Computed values

An In atom (neighbours O at 2.09, 2.10, 2.12 and 2.40 Å; nearest metal Ga at 3.17 Å; 2.31 Å from the defect) with the most spin in its sphere at an O vacancy (charge +1; the missing O was bonded to 3 In; nearest metals In at 2.2 Å, In at 2.3 Å, In at 3.0 Å, Zn at 3.2 Å and In at 3.7 Å) in reduced-density amorphous InGaZnO4 (ρ = 4.75 g cm⁻³) was studied in LAK on r2SCAN geometries (remark: not checked against measurements; a learned potential made the glass; the isotropic part lacks core polarization; this form is never the stable one in HSE06), where its isotropic ¹¹⁵In hyperfine coupling equals 1844 MHz, its principal ¹¹⁵In hyperfine value (smallest in size) equals 1802 MHz, its principal ¹¹⁵In hyperfine value (middle in size) equals 1808 MHz and its principal ¹¹⁵In hyperfine value (largest in size) equals 1922 MHz.

An O atom (bonded to H and O, and to Si of the surface; donating an H bond to O) of intact adsorbed H2O2 on dried a-SiO2 with strained, exposed Si atoms and 1.4 free OH groups per nm² (0.69 nm⁻² coverage) was studied in r2SCAN ΔSCF on r2SCAN+rVV10 geometries (remark: not checked against measurements; one small patch, and a learned potential made the glass; the surface is metastable, as it has a lower form), where its initial-state part of the O 1s shift (relative to O bonded to H and O in gaseous H2O2) equals 2.54 eV.

A surface Hf atom (bonded to 6 O, and to C of the adsorbate; 1.6 Å below the adsorbate-free surface's top heavy atom) beside intact adsorbed RuCp2 on hydroxylated (-111) surface of monoclinic HfO2 with 2.3 terminal and 2.3 bridging OH groups per nm² (0.76 nm⁻² coverage) was studied in PBEsol ΔSCF on r2SCAN+rVV10 geometries (remark: its lab check passed, but had no case like this; less sure, as electrons probably drifted into a level that the hole pulls down; less sure for a transition metal in a compound), where its core-level Hf 4f7/2 binding-energy shift (relative to the substrate's own line) equals 0.20 eV.

The reaction HfCp(NMe2)3 → Hf(C5H5)(NMe2)2* + NMe2* (HfCp(NMe2)3 = (cyclopentadienyl)tris(dimethylamido)hafnium) at a full inhibitor layer of butanethiol (bound by BuSH → C4H9S* + ½ H2; 5.7 per nm²), less one molecule per cell, on pristine Ru(0001) (cell footprint 1.57 nm², gas pressure set to 10 Pa) was studied in transition-state theory on r2SCAN+rVV10 (remark: not checked against measurements; from a constrained structure, not a true saddle; with estimated vibrations), where its log10 of the prefactor of the reaction from the adsorbed state in s⁻¹ (250 °C) equals 8.4 and its log10 of the rate constant of the reaction from the adsorbed state in s⁻¹ (250 °C) equals -41.7.